First-principles data

compound & case & functional & remark & result \\
\hline
freestanding HfO$_{2}$ membrane with (001) faces and 6 cation layers, derived from the monoclinic P21/c polymorph & 2×1 cell, bare, doped with 1 Si for Hf per 53 Å² cell, dopants in the outermost cation layer & LDA on r²SCAN+rVV10 geometries & not checked against measurements; includes a lasting rearrangement of the host & solution energy (taking up α-cristobalite and giving off monoclinic HfO2) -0.532 eV per Si; change on doping in the vacuum-level step (face near the dopants minus far face) 0.75 eV \\
freestanding ZrO$_{2}$ membrane with (-111) faces and 6 cation layers, derived from the monoclinic P21/c polymorph & bare, doped with 1 Si for Zr per 44 Å² cell, dopants in the middle layers & LDA on r²SCAN+rVV10 geometries & not checked against measurements & solution energy (taking up α-cristobalite and giving off monoclinic ZrO2) 1.968 eV per Si; magnitude of the change on doping in the vacuum-level step 0.40 eV \\
freestanding (100)-oriented Hf$_{0.5}$Zr$_{0.5}$O$_{2}$ thin film 6 cation layers thick, cut from the ferroelectric orthorhombic Pca2_1 phase & polar axis c, Hf and Zr in alternate planes, 1×2 cell, bare, doped with 1 Si for Hf per 51 Å² cell, dopants in the outermost cation layer at the face with the lower vacuum level before doping & r²SCAN on r²SCAN+rVV10 geometries & not checked against measurements; the doped film is only metastable & solution energy (taking up α-cristobalite and giving off monoclinic HfO2) -0.064 eV per Si; change on doping in the vacuum-level step (face with the higher vacuum level before doping minus face with the lower vacuum level before doping) 0.05 eV \\